First-principles data

1. Ge at the (11-23)[1-100] symmetric tilt grain boundary in hcp Ru, substituting for Ru 1.2 Å from the boundary plane, one solute atom per 0.83 nm²: r2SCAN (remark: this method missed its lab check) segregation energy relative to a substitutional site in bulk Ru (negative = favorable segregation) -1.00 eV
2. Cl at the coincidence-site interface formed by Ru(0001) and wurtzite-type AlN(000-1) with N termination, A = 0.76 nm² per solute, coincidence lattice of 4:3 surface meshes, azimuthal rotation 30°, AlN strained by 0.5% and 0.5%: RPBE (remark: not checked against measurements; an idealized interface, with no sites tried inside the AlN) ΔE_seg for the most stable segregation site, bulk Ru substitutional reference (negative = attractive) -2.00 eV
3. Mg segregated to the coincidence interface between Ru(0001) and N-terminated TaN(0001) in the WC structure, A = 1.01 nm² per solute, coincidence lattice of 16:13 surface meshes, azimuthal rotation 13.9°, TaN strained by 2.2% and 2.2%: r2SCAN (remark: not checked against measurements; an idealized interface, with no sites tried inside the TaN) ΔE_seg for the most stable segregation site, bulk Ru substitutional reference (negative = attractive) -2.26 eV